Compound, Symmetry, Method, Result, measured
Ho2Sb3Te, "P4mm, #99", r2SCAN+rVV10, volumetric mass density 8.34 g/cm3; formation energy with respect to competing phases 98 meV/atom; N(EF) 0.41 per eV per atom, -
Cu2ZrBr3Cl3, "P3, #143", DFT-r2SCAN, volume per atom 26.7 A^3/atom, -
LaCr2B6, "Immm, #71", "PBEsol, fully quasi-harmonic", average linear CTE at 300 K from full quasi-harmonic PBEsol calculations 5.9 ppm/K, -
InCl, Cmcm, optB86b-vdW, E_form -0.98 eV atom⁻¹, "InCl (cubic, P213): formation enthalpy -186 kJ/mol"
Li4Tl2BeCl12, "P1, #1", "r2SCAN, of the electrons alone, at long wavelengths", birefringence magnitude 0.044; refr. index 1.863, -
CsAlSi, "P4/nmm, #129", DFT-PBEsol, electron-phonon resistivity at 300 K 62.3 μΩ·cm, -
InI, Cmcm, optB86b-vdW, magnetization M 0.00 μB/atom, -
BaPtH3, I4/mcm, "a learned potential, harmonic, on a structure that the potential relaxed and DFT didn't", "wavenumber of the lowest-lying q = 0 optical phonon computed with an ML potential (negative for an unstable mode) -859 1/cm; ω_max(Γ) (MLIP, no LO-TO splitting) 1746 1/cm; lowest phonon frequency at cell-doubling wavevectors from a machine-learning potential (negative if imaginary) -808 1/cm; largest imaginary phonon frequency from a machine-learning potential (given as negative, 0 if none) -859 1/cm; phonon ω_max (MLIP) 1759 1/cm", -